First-principles data

crystal & space group & case & functional & remark & result \\
\hline
AuCuAgSn & Ama2 & - & PET-OMat-S (machine-learned potential) & - & lowest optical phonon at the zone centre (negative if imaginary) 40.98 cm⁻¹ \\
β-UCdO$_4$ & - & under uniaxial strain of +1.6% in the [001] direction & DFT-PBEsol & - & lowest optical phonon at the zone centre (negative if imaginary) 86.30 cm⁻¹; mean electronic relative permittivity 5.462; long-wavelength refractive index (mean over directions) 2.337 \\
Na$_3$SbTe$_4$ & I$\bar{4}$3m & - & DFT-PBEsol & - & lowest optical phonon at the zone centre (negative if imaginary) 23.31 cm⁻¹ \\
CeCu2Si2 & I4/mmm, No. 139 & P = 12 GPa & DFT-PBEsol & - & lowest optical phonon at the zone centre (negative if imaginary) 99.52 cm⁻¹ \\
CSe2 & P42/mnm & at 2 GPa & PET-MAD-S 1.6+D3(BJ) (machine-learned potential) & - & lowest optical phonon at the zone centre (negative if imaginary) 52.74 cm⁻¹ \\
KH$_2$PO$_3$Te & Cm & - & MACE-MPA-0 (machine-learned potential) & - & lowest optical phonon at the zone centre (negative if imaginary) 53.60 cm⁻¹ \\
Cd$_3$SeTe$_2$ & P$\bar{3}$m1 & - & PET-OMat-S (machine-learned potential) & - & lowest optical phonon at the zone centre (negative if imaginary) -33.70 cm⁻¹ \\
Ta2Ag & Fmmm & - & PET-OMAD-S (machine-learned potential) & - & lowest optical phonon at the zone centre (negative if imaginary) 62.15 cm⁻¹ \\
intermetallic TaNb$_2$Ni$_2$Al$_7$ & Cm & - & MACE-MPA-0 (machine-learned potential) & - & lowest optical phonon at the zone centre (negative if imaginary) 92.53 cm⁻¹ \\
intermetallic Ti$_3$NbCo$_4$ & R$\bar{3}$m & - & PET-OMat-S (machine-learned potential) & - & lowest optical phonon at the zone centre (negative if imaginary) 89.12 cm⁻¹ \\
lithium zinc scandium oxide LiZn$_2$ScO$_4$ & I$\bar{4}$2m & - & MACE-MPA-0 (machine-learned potential) & - & lowest optical phonon at the zone centre (negative if imaginary) 140.9 cm⁻¹ \\
ZrTaHf6 & Amm2 & - & MACE-MPA-0 (machine-learned potential) & doubtful: it relaxed to a cell whose proportions differ from the given one's by over 8% & lowest optical phonon at the zone centre (negative if imaginary) -31.50 cm⁻¹ \\
C$_4$Cl$_3$CoO$_4$Ge & R3 & under 2 GPa & HSE06+D3(BJ) & - & lowest optical phonon at the zone centre (negative if imaginary) 73.72 cm⁻¹ \\
C$_2$Cl$_{16}$Si$_6$ & P$\bar{1}$ & under 3 GPa & rVV10 & - & lowest optical phonon at the zone centre (negative if imaginary) 38.52 cm⁻¹ \\
C10H8Br2Fe & P21 & at 4 GPa & rVV10 & - & lowest optical phonon at the zone centre (negative if imaginary) 48.53 cm⁻¹ \\
intermetallic V$_2$CoNi$_3$ & P4/mmm & - & PET-OMat-S (machine-learned potential) & - & lowest optical phonon at the zone centre (negative if imaginary) 106.5 cm⁻¹ \\